r²SCAN run on amorphous InGaZnO4, Ga atom (neighbours O at 1.83, 1.85, 1.86 and 1.88 Å; nearest metal Zn at 2.83 Å; 2.54 Å from the defect) at interstitial H (charge 0; as H on metal; nearest metals Zn at 1.8 Å, Ga at 2.5 Å, Ga at 2.6 Å, Ga at 2.8 Å and Zn at 2.9 Å) (remark: a learned potential made the glass; the structure isn't a minimum in HSE06; this form is never the stable one in HSE06) finished: integrated s spin density within the atom's PAW sphere = -0.002 electrons, atomic p spin population (PAW sphere) = -0.003 electrons, d component of the site-projected spin magnetisation (PAW sphere) = 0.000 electrons
LAK on r2SCAN geometries run on amorphous 1:3:6 indium-gallium-zinc oxide, H atom (neighbours Zn at 1.62 Å (which has 3 O), Zn at 1.89 Å (4 O); nearest O at 2.65 and 2.88 Å) at an O vacancy holding one H (charge 0; as H on metal; the missing O was bonded to 2 Ga and 2 Zn; nearest metals Zn at 1.8 Å, Zn at 2.2 Å, Ga at 2.7 Å, Ga at 3.1 Å and Ga at 3.4 Å) (remark: a learned potential made the glass; this form is never the stable one in HSE06) finished: integrated s spin density within the atom's PAW sphere = 0.001 electrons
LAK on r2SCAN geometries run on amorphous Ga2O3, Ga atom (neighbours O at 1.89 and 1.92 Å; H at 1.58 Å; nearest metal Ga at 3.03 Å; 1.2 Å from the defect) with the most spin in its sphere at an O vacancy holding one H (charge 0; as H on metal; the missing O was bonded to 2 Ga; nearest metals Ga at 1.2 Å, Ga at 2.2 Å, Ga at 3.2 Å, Ga at 3.5 Å and Ga at 3.5 Å) (remark: a learned potential made the glass; this form is never the stable one in HSE06) finished: integrated s spin density within the atom's PAW sphere = 0.081 electrons, atomic p spin population (PAW sphere) = 0.147 electrons, d component of the site-projected spin magnetisation (PAW sphere) = 0.005 electrons